PbTe₂ (I4/mcm), Br-for-Te substitution (BrTe), 1 in 16 by r²SCAN => substitution energy -0.52 eV